Calculated properties

r²SCAN gives Y3Co2Ga [P4/mmm] (-1.5% biaxial strain in the (001) plane) a calculated VBM–CBM gap of 0.0 eV. SOGGA gives DyYV2O8 (dysprosium yttrium vanadium oxide) [I-4m2, No. 119] a net magnetization of 0.4 μB per atom. PET-OMAD-S (machine-learned potential) gives TiY3N4 (titanium yttrium nitride) [Pm, No. 6] (remark: without LO-TO splitting) a highest optical phonon frequency at Γ of 588 cm^-1. HSE gives Y2NBi [P4/nmm] a bulk modulus B of 77 GPa.